When ZrTl₂Br₆ (C2/m) is calculated with optB88-vdW, the hole mass (harmonic mean over directions) is 1.372 m_e.
We ran r2SCAN on a neutral Li interstitial in Rb2LiVBr6 (P-3m1) (30-atom cell) (remark: doubtful: the cells may be in different spin or electronic states, so their differences needn't come from the stated change) and found that its density of states within about 0.4 eV of the Fermi level is 0.172 states/eV per atom.
When Pb substituting for Sc (site 2 of 4) in Sr3Sc4O9 (R3) (1 in 8) is calculated with r²SCAN+rVV10 (remark: doubtful: it includes the strain energy of another functional's geometry), the substitution energy is 7.7 eV.
When Cr_Fe in Zn₄FeZr (F4̄3m) (1 out of 4) is calculated with PBEsol, the substitution energy is 0.3 eV.
We ran SOGGA on a (112̄0)-oriented surface of CuAuY₂Si₂ (P6̄m2) (8.3-Å-thick slab) (remark: doubtful) and found that its density of states within about 0.2 eV of the Fermi level is 0.366 states/eV per atom.
When Pt₂Rh₂Ti₃ (C2/m) is calculated with BLYP, the density of states within about 0.2 eV of the Fermi level is 0.871 states/eV per atom.
When Al₈Cu₂Co (C2/m) is calculated with PBEsol (remark: without LO-TO splitting), the highest zone-center phonon frequency is 389 cm-1.
When the (010) surface of Mg3HfTi2N6 (C2/m) (4.6 Å film) is calculated with HSE06, the calculated smallest direct gap is 1.249 eV.
When Ta3Al2C (P4132) is calculated with PBEsol, the volume is 14 Å³/atom.
We ran PBEsol on V_Ni⁰ (next to 10 Ni and 2 Ti) in Ni₇Ti (Fm3̄m) (32 atoms/cell) and found that its density of states within about 0.4 eV of the Fermi level is 1.380 states/eV per atom, its spin polarisation near the Fermi level is -15.62 %, its net spin moment of the cell is 4.509 μB and its largest spin moment on one atom is 0.363 μB.
When Hᵢ⁰ in MnF₂ (manganous fluoride) (Pbcn) (24-atom cell, F-rich growth conditions) is calculated with HSE06, the formation energy is 2.5 eV.
We ran PBEsol on the (100) surface of BaAu2ZnIn (I-4m2) (4.5 Å film) and found that its density of states within about 0.2 eV of the Fermi level is 0.606 states/eV per atom.